Formula  System  Theory  Remark  Log10 of the rate of crossing the barrier in s⁻¹ (from the gas at 1 Torr, per free site, 100 °C)  Log10 of the rate of crossing the barrier in s⁻¹ (from the gas at 1 Torr, per free site, 200 °C)  Log10 of the rate of crossing the barrier in s⁻¹ (from the gas at 1 Torr, per free site, 300 °C)  Log10 of the rate of crossing the barrier in s⁻¹ (from the gas at 1 Torr, per free site, 400 °C)  Log10 of the rate constant of crossing the barrier in s⁻¹ (from the adsorbed state, 100 °C)  Log10 of the rate constant of crossing the barrier in s⁻¹ (from the adsorbed state, 200 °C)
SiO2(101) (α-cristobalite, 4.9 single silanols/nm²)  reaction O-SiCl3* + H2O2 → O-SiCl2(OOH)* + HCl (co-reactant's ligand exchange; following O-H* + SiCl4 → O-SiCl3* + HCl; the grafted Si is bonded to one O of the surface), 1.63 nm² cell  transition-state theory on HSE06-D3(BJ)//r2SCAN+rVV10  r2SCAN+rVV10 missed its lab check on barriers  -4.1  -3.3  -2.8  -2.4  -0.6  1.7